r²SCAN gives an O atom (bonded to 4 Zn; 2.71 Å from the defect) at an O vacancy with one H 2.8 Å away (charge -1; as H on metal; the missing O was bonded to 1 Ga and 2 Zn; the metals nearest to the vacant site are Zn at 1.5 Å, Ga at 1.6 Å, Zn at 1.9 Å, Zn at 3.2 Å and Zn at 3.5 Å) in amorphous Ga-Zn mixed oxide with a molar Ga-to-Zn ratio of 1:5 (remark: such values missed their lab check; a learned potential made the glass; metals trap two of the electrons, and in HSE06 such forms are almost never as stable as charge +1) a ¹⁷O quadrupole coupling constant (C_Q) of 3.22 MHz and a quadrupolar asymmetry parameter ηQ of 0.40.
LAK on r²SCAN geometries predicts that an O atom (bonded to 3 In and 1 Zn; 2.88 Å from the defect) at an O vacancy holding one H (charge +1; as H on metal; the missing O was bonded to 2 In and 2 Zn; nearest metals Zn at 2.2 Å, Zn at 2.3 Å, In at 2.3 Å, In at 2.6 Å and In at 3.0 Å) in amorphous In-Zn mixed oxide with a molar In-to-Zn ratio of 2:1 (remark: such values missed their lab check; a learned potential made the glass) has a ¹⁷O quadrupole coupling constant (C_Q) of -3.46 MHz.
LAK on r²SCAN geometries predicts that an O atom (of a hydroxyl; neighbours Zn at 1.90 Å (which has 4 O), Zn at 2.03 Å (4 O), Zn at 2.19 Å (4 O); H at 1.001 Å; 1.0 Å from the defect) at interstitial H (charge -1; as a hydroxyl; nearest metals Zn at 2.4 Å, Zn at 2.5 Å, Zn at 2.6 Å, Zn at 2.7 Å and In at 2.8 Å) in In-Ga-Zn oxide (amorphous, 1:1:2 metal atomic ratio) (remark: such values missed their lab check; a learned potential made the glass; it may ionize in a larger cell; metals trap two of the electrons, and in HSE06 such forms are almost never as stable as charge +1; the sign means little, as η is near 1) has a ¹⁷O quadrupole coupling constant (C_Q) of -4.54 MHz and a quadrupolar asymmetry parameter ηQ of 0.92.
HSE06 on r²SCAN geometries predicts that an O atom (bonded to 3 In and 1 Ga; 2.88 Å from the defect) at interstitial H (charge -1; as H on metal; nearest metals Zn at 1.6 Å, In at 1.9 Å, Ga at 2.8 Å, In at 2.9 Å and Ga at 3.0 Å) in amorphous In-Ga-Zn oxide (In:Ga:Zn = 4:1:1) (remark: such values missed their lab check; a learned potential made the glass; usually not the lowest form at this charge; includes a lasting rearrangement of the glass) has a ¹⁷O quadrupole coupling constant (C_Q) of 3.70 MHz.
LAK on r²SCAN geometries predicts that an O atom (bonded to 1 Ga and 2 Zn; 3.86 Å from the defect) at interstitial H (charge -1; as a hydroxyl; nearest metals Zn at 2.6 Å, Ga at 2.6 Å, Zn at 2.7 Å, Zn at 2.8 Å and Ga at 2.9 Å) in amorphous Ga-Zn mixed oxide with a molar Ga-to-Zn ratio of 1:1 (remark: such values missed their lab check; a learned potential made the glass; metals trap two of the electrons) has a ¹⁷O quadrupole coupling constant (C_Q) of 4.68 MHz.
LAK on r²SCAN geometries gives an O atom (bonded to 3 Ga; 3.71 Å from the defect) at an O vacancy (charge 0; the missing O was bonded to 3 Ga; nearest metals Ga at 1.4 Å, Ga at 1.7 Å, Ga at 2.5 Å, Ga at 3.3 Å and Ga at 3.4 Å) in amorphous Ga2O3 (remark: such values missed their lab check; a learned potential made the glass) a ¹⁷O quadrupole coupling constant (C_Q) of 5.20 MHz.
r²SCAN predicts that an O atom (bonded to 3 Ga; 2.82 Å from the defect) at an O vacancy holding one H (charge -1; as H on metal; the missing O was bonded to 3 Ga; nearest metals Ga at 1.6 Å, In at 2.2 Å, Ga at 2.3 Å, Ga at 2.9 Å and Ga at 3.4 Å) in amorphous In-Ga mixed oxide with a molar In-to-Ga ratio of 1:2 (remark: such values missed their lab check; a learned potential made the glass; metals trap two of the electrons, and in HSE06 such forms are almost never as stable as charge +1) has a ¹⁷O quadrupole coupling constant (C_Q) of 5.01 MHz and a quadrupolar asymmetry parameter ηQ of 0.56.
HSE06 on r²SCAN geometries gives an O atom (bonded to 1 In, 1 Ga and 1 Zn; 3.30 Å from the defect) at an O vacancy holding one H (charge +1; as H on metal; the missing O was bonded to 1 In and 2 Ga; nearest metals Ga at 1.8 Å, Ga at 2.2 Å, In at 3.3 Å, In at 3.4 Å and Ga at 3.5 Å) in In-Ga-Zn oxide (amorphous, 1:2:1 metal atomic ratio) (remark: such values missed their lab check; a learned potential made the glass) a ¹⁷O quadrupole coupling constant (C_Q) of 4.01 MHz.